First-principles data

| compound | space group | functional | density [g/cm³] | mean distance to the nearest neighbour [Å] | lattice constant a [Å] | lattice constant c [Å] | mean distance from the Te site to its 4 nearest neighbours [Å] |
|---|---|---|---|---|---|---|---|
| rhombohedral MgHg2ZnTe4 (magnesium mercury zinc telluride) | #160 | GGA-PBEsol | 6.377 | 2.738 | 4.520 | 44.20 | 2.768 |